Calculated properties

rev-vdW-DF2 gives the reaction 2 Ni(acac)2(g) + 7/2 [Al(N(CH3)2)3]2(g) + 13/2 H2(g) → Ni2Al3(s) + 4 Al(N(CH3)2)2(acac)(g) + 13 HN(CH3)2(g) (acac: acetylacetonate) (remark: this method missed its lab check, putting depositions too far uphill) a reaction energy (electronic) of -1.80 eV, a reaction free energy at 200 °C with each gas at 1 bar of -6.61 eV, a reaction free energy at 300 °C with each gas at 1 bar of -7.78 eV and a reaction free energy at 400 °C with each gas at 1 bar of -8.91 eV.
r2SCAN+rVV10 gives the reaction Si-O + H2S → Si-SH + H-O of one molecule with one Si-O bond in glassy phosphosilicate network of composition Si32P4O74 with 0.125 P atoms per Si (at the bond with the most stable TS found) (remark: barely checked against measurements; the glass is a bond-switching model; probably about 0.2 eV too low, to judge by coupled cluster on molecules) an activation energy Ea from the lowest-energy pre-reaction state at the bond of 1.36 eV.
ωB97M-V//ωB97X-D3(BJ) predicts that the gas-phase abstraction MoH2Cp2 + F → MoHCp2 + HF (remark: this method missed its lab check on activation energies) has a 298 K activation enthalpy for the doublet channel measured from the separated-reactant asymptote of -193.4 kJ/mol.
r2SCAN+rVV10 predicts that initially unpassivated cubic TaN(100) with hydrogen adsorbed to an areal density of 2.6 atoms/nm² (surface unit cell of 0.77 nm²) (remark: r2SCAN+rVV10's magnetism here may be an artefact; the starting surface has a lower form) has a mean net atomic charge (Bader) of added H with 1 Ta neighbors of -0.49 e and a mean H-Ta bond length for added H bonded to 1 Ta of 1.792 Å.
PBEsol on r2SCAN+rVV10 geometries predicts that a shorted capacitor of wurtzite ZnO (0001) between Ni(111) electrodes (8 cation planes thick, fcc Ni strained to fit the film, abrupt single-domain model) (remark: not checked against measurements; a band edge is near the Fermi level in r2SCAN+rVV10, so carriers may spill into the film) has an out-of-plane electric field Ez inside the film (negative if antiparallel to P) of 3.6 MV/cm.
r2SCAN+rVV10 predicts that one Nb atom on a free-standing octahedral (1T) SnS2 monolayer missing one S atom from its upper face (at the lowest-energy site) (remark: the spin state depends on the k-mesh) has a local magnetic moment on the Nb atom from Hirshfeld partitioning of 0.19 μB and a total spin magnetic moment of 1 μB.
DFT (r2SCAN) gives the niobium–silicon complex (Nb_Hf–Si_Hf) in monoclinic HfO2 [P2_1/c] (spin state with total moment 1 μB for defect charge 0 and 2 μB for defect charge -1, metastable form of the defect at charge 0) (remark: from an extrapolated curve; such barriers missed their lab check, and real ones can be far lower) a ΔEb for electron capture, q = 0 (classical, from potential energy curves along the configuration coordinate) of 0.01 eV.
PBEsol on HSE06 geometries predicts that the fluorine–oxygen complex (F_O–O_N) in sinoite (Si2N2O) (charge +1, spin 1/2, about C1 symmetry, nucleus: Si with 2 N at 1.71 Å and 1 O at 1.86 Å, with the most spin) (remark: this charge is never the stable one) has a Voronoi spin population of the atom of 0.523 electrons.
DFT (r2SCAN) gives an interstitial H atom near the interface of a GeO2 layer on Ge(110) (1.3 Å inside a-GeO2 from interface 2, O coordination number 1 (q = +1) and 1 (q = -1)) (remark: one site in one model; its rebonding leaves an atom further out short of a bond; the H stays a proton, with its electrons on the stack's own atoms; its depth differs with its charge; the same calculation in HSE06 missed its lab check) an effective electron correlation energy, U_eff, of the defect in charge state 0 of -0.34 eV.
CCSD(T)//ωB97X-D3(BJ) predicts that the exchange reaction TaH2Br3(g) + SiH4(g) → TaH3Br2(g) + SiH3Br(g) (remark: not checked against measurements; its basis overbinds saddles with such heavy atoms, so the barrier is probably too low) has an activation enthalpy at 298 K relative to the separated reactants on the singlet surface of 74.9 kJ/mol.
r2SCAN+rVV10 predicts that Nb on Ge's site in Ge4Se3S [P-1] (an ordered alloy, on the 2i site with 1 S + 2 Se neighbours at a mean 2.53 Å) (remark: the spin is unsure) has an on-site magnetic moment of Nb in the +1 charge state, integrated over the PAW sphere of 1.37 μB, an on-site magnetic moment of Nb in the 0 charge state, integrated over the PAW sphere of 1.74 μB, an on-site magnetic moment of Nb in the -1 charge state, integrated over the PAW sphere of 1.36 μB and an on-site magnetic moment of Nb in the -2 charge state, integrated over the PAW sphere of 0.77 μB.
DFT (LDA) predicts that HfO2:Gd (Pca2₁, 6.25% cation-site substitution, 1.56% of O sites vacant for charge balance) (film orientation (001), biaxial strain +3%, one Hf30Gd2O63 SQS, switching path: uniform, via Pbcm, oxygen through the cation planes) (remark: the same calculation in r2SCAN+rVV10 missed its lab check; real films switch at far lower fields) has an Ec,int from the path's maximum slope, forward direction of 16.6 MV/cm and an ideal coercive field from the steepest point of the switching energy profile, backward of 15.9 MV/cm.
TASK predicts that interstitial oxygen near the interface between amorphous Al2O3 and the underlying amorphous InGa3Zn2O8 (0.2 Å from interface 1 in a-InGa3Zn2O8, bonded to 1 O for q = +2 and to 2 Ga + 2 Zn for q = -2) (remark: one site in one model; a metastable level in HSE06; the glass itself may hold the carrier; its depth differs with its charge; the same calculation in HSE06 missed its lab check) has a trap energy ET − EV for the -1/-2 transition, with respect to the a-InGa3Zn2O8 valence band of 0.79 eV.
r2SCAN+rVV10 on rescaled rev-vdW-DF2 geometries predicts that interstitial F in the subsurface of Al-terminated Al3Ti(110) (F: 1.4 at./nm², strongest-binding site ≤ 2.15 Å deep) (remark: the same calculation in rev-vdW-DF2 missed its lab check on pure metals) has an absorption energy E_abs of F referenced to HF(g) − 1/2 H2(g) (negative when exothermic) of 0.48 eV and a relative energy (on-surface fluorine taken as zero) of 2.09 eV.
r2SCAN+rVV10//rev-vdW-DF2 predicts that CCHCHCHCC adsorbed on Si-terminated tetragonal WSi2(112) precovered with 14.5 Si per nm² (1.24 nm² cell) (remark: the same calculation in rev-vdW-DF2 missed its lab check on clean surfaces; the surface itself rearranges; the layer rearranges into a higher form than its reference, and a lower one may exist; the search may have missed a lower arrangement of the layer; the clean surface was searched harder than the layer) has an adsorption energy penalty vs. the clean surface (positive = weaker binding) of 0.32 eV.
r2SCAN on HSE06 geometries predicts that Zn on Al's site next to Zr on Al's site in wurtzite AlN [P63mc] (charge +1, spin 1/2, about Cs symmetry) has a total spin population on the Al atoms of 0.00 electrons, a total spin population on the N atoms of 0.94 electrons, a total spin population on the Zn atoms of 0.06 electrons and a total spin population on the Zr atoms of 0.00 electrons.
DFT (PBEsol) predicts that the band of the bend of OH bonded to Si (mixed with the Si-O stretch of OH bonded to Si; motion of the slab's own bonds; one mode per cell) at the reacting site after the step H2O(g) → OH* + H* (at two bonded surface atoms (bare Si and bare Si)) on otherwise hydrogen-terminated Si(110) surface (1.3 nm² supercell) (remark: the product may have lower forms) has a harmonic normal-mode frequency of 877 cm^-1.
rev-vdW-DF2 predicts that an ordered monolayer of the phosphonic acid C6H7O3P (R-PO(OH)2 → RPO3* + H2, R = phenyl) on bare (110)-oriented RuAl surface (3.19 molecules per square nanometre, with 2 in the computational cell) (remark: not checked against measurements; r2SCAN+rVV10's magnetism here may be an artefact; the molecules pull a cation off the surface, and may etch it) has a monolayer formation energy per molecule from the uncoated substrate and the vapor (negative values favorable) of -2.83 eV and a grafting energy per unit area from the vapour onto the ungrafted surface (negative = favourable) of -9.0 eV/nm².
RPBE//rev-vdW-DF2 gives BH2* dissociation to BH* + H* at the (111) surface of platinum (remark: no saddle was found on the path) an activation energy along the proposed path, from the adsorbed reactant of 0.00 eV.
ωB97M-V/SMD//B3LYP-D4 with no outer waters predicts that [Co(C6H5N3)(OH)(H2O)4]²⁺(aq) (octahedral, singlet, ligand bound by 1 ring N, protonated at ring N; ligand, in any protonation state: benzotriazole) has a HOMO energy of -9.452 eV, a LUMO energy level (E_LUMO, potentially a diffuse state) of -0.611 eV, a solvation energy ΔE_solv in implicit solvent of -858.6 kJ/mol and a dipole moment about the center of mass of 13.36 D.
HSE06 on r2SCAN geometries gives an O atom (bonded to 4 Zn; 2.84 Å from the defect) at interstitial H (charge +1; as a hydroxyl; nearest metals Zn at 2.4 Å, Zn at 2.5 Å, Zn at 2.5 Å, Zn at 2.6 Å and Zn at 2.6 Å) in amorphous Ga-Zn-O with Ga:Zn = 1:5 (remark: such values missed their lab check; a learned potential made the glass) a ¹⁷O NMR quadrupolar coupling parameter C_Q of -1.21 MHz.
DFT (r2SCAN) gives an O atom (bonded to 2 Ga and 1 Zn at 1.83 to 1.96 Å) in amorphous 1:3:2 indium-gallium-zinc oxide (defect-free, melt-quenched sample 8) (remark: such values missed their lab check; a learned potential made the glass) a ¹⁷O NMR quadrupolar coupling parameter C_Q of 5.94 MHz and an asymmetry parameter of the nuclear quadrupole interaction of 0.40.
DFT (r2SCAN) predicts that the lithium–vacancy complex (Li_Ga–V_O) in β-Ga2O3 [C2/m] (Ga site with 4 O neighbours at a mean 1.84 Å and O site with 3 Ga neighbours at a mean 1.91 Å, magnetic moment 1 μ_B at q = +1 and 0 μ_B at q = 0) (remark: the host also self-traps holes; from an extrapolated curve; such barriers missed their lab check, and real ones can be far lower) has a classical hole capture barrier at charge 0 from the configuration coordinate diagram of 0.09 eV and a Marcus barrier for hole capture in charge state 0 of 0.13 eV.
transition-state theory on r2SCAN+rVV10 with PBEsol's prefactor predicts that a Ge adatom on Mo(100) (remark: this method missed its lab check on barriers; the slab's magnetism may be an artefact; the prefactor is assumed, and may be tenfold off) has an adatom-surface atom exchange rate per path at 25 °C of 4.2e-21 s⁻¹, an adatom-surface atom exchange rate per path at 100 °C of 1.9e-14 s⁻¹, an adatom-surface atom exchange rate per path at 250 °C of 7.3e-07 s⁻¹ and an adatom-surface atom exchange rate per path at 400 °C of 0.012 s⁻¹.